First-principles data

MnNiSe2 (P-3m1, #164), neutral interstitial argon atom, supercell of 36 atoms by DFT (PBEsol) => DOS near EF (about ±0.4 eV) 0.656 states/eV per atom, degree of spin polarisation around EF 1.20 %, total magnetic moment per cell 24.62 μB, largest local magnetic moment (spin contribution) 3.457 μB
Hf5S7Se3 (Cm), sheet, 1 layer by r²SCAN+D3(BJ) => electron affinity 4.99 eV
Hf5Si3 (P6_3/mcm, #193), lead substituting for silicon, 1 in every 12 substituted by AM05 (remark: doubtful: it includes the strain energy of another functional's geometry) => ΔE_sub 2.53 eV
Ag2In5 (I4/mmm, #139), cadmium substituting for indium (site 2 of 3), 1 in every 25 substituted by MS-B86bl => DOS near EF (about ±0.4 eV) 0.394 states/eV per atom
Sc3In3Al2N8 (P3m1, #156), cobalt substituting for aluminum (site 2 of 2), 1 in every 4 substituted by r²SCAN+rVV10 (remark: doubtful: the run may have ended in a false, metastable or unconverged electronic or spin state) => ΔE_sub 4.53 eV
TiTa2Nb6 (C2/m), neutral Ta vacancy, 36-atom cell, from the pure elements by HSE06 hybrid DFT (remark: doubtful: it includes the strain energy of another functional's geometry) => formation enthalpy 3.05 eV
SiBiTe3 (R-3, #148), ultrathin sheet, 3-layer slab by PET-OMAD-S+D3(BJ) (machine-learned potential) => cleavage energy Ecl 0.62 J/m^2
IrSn2 (Fm-3m, #225), silver substituting for tin, 1 in every 16 substituted by vdW-DF-C09 => DOS near EF (about ±0.4 eV) 0.482 states/eV per atom
Ta4FePt (P4/mcc, #124) by SCAN+rVV10 => computed band-gap energy 0.00 eV
GeSi7 (Cm, #8), magnesium substituting for silicon (site 3 of 7), 7.14% Mg substitution by r2SCAN meta-GGA => computed ε(lowest unoccupied) − ε(highest occupied) 0.000 eV
Mg4AgGa5 (P4/mmm, #123) by r²SCAN+SOC (remark: doubtful: it includes the strain energy of another functional's geometry) => formation enthalpy -0.09 eV per atom
NiV2Se4 (C2/m, #12), (010) surface plane, 5.0 Å thick layer by HSE06 hybrid DFT => workfunction 5.28 eV
Ni3O4 (Cmmm, #65), neutral oxygen vacancy (4-fold site), supercell of 28 atoms by PBEsol+DMFT => largest screened d-shell local moment in the paramagnetic phase 1.836 μB, maximum short-time (τ = 0) d-shell moment 1.888 μB
Cs2MgBr4 (I4/mmm, #139) by PET-MAD-S 1.6 (machine-learned potential) => Hill-averaged shear modulus GH 7.56 GPa, Hill-averaged Young's modulus 19.72 GPa, elastic stiffness c11 32.65 GPa, elastic stiffness c12 8.41 GPa, elastic stiffness c13 9.07 GPa, elastic stiffness c33 32.48 GPa
Ba4SrZn5 (P4/mmm, #123), (110) surface plane, 11.2 Å thick layer by r2SCAN meta-GGA => DOS near EF (about ±0.2 eV) 0.933 states/eV per atom
TaIrCo4 (F-43m, #216), iron substituting for cobalt, 1 in every 16 substituted by DFT (PBEsol) => ΔE_sub -0.15 eV